formula  space group  method  remark  highest phonon wavenumber at q = 0 (without LO–TO splitting) [1/cm]
LaCoGeN  #129  MACE-MPA-0 (machine-learned potential)  without LO-TO splitting  516